DFT results

Formula	System	Theory	Remark	Quadrupole coupling C_Q of ⁶⁷Zn [MHz]	Field-gradient asymmetry η
amorphous InGaZnO4 (cooled at 270 K/ps)	Zn atom (neighbours O at 1.87, 1.90 and 1.93 Å; nearest metal In at 2.99 Å; 1.94 Å from the defect) at an O vacancy (charge +2; the missing O was bonded to 1 In and 3 Zn; nearest metals Zn at 1.9 Å, Zn at 2.1 Å, In at 2.6 Å, Zn at 2.9 Å and Ga at 3.3 Å)	HSE06 on r2SCAN geometries	such values missed their lab check; a learned potential made the glass; includes a lasting rearrangement of the glass	50.0	0.28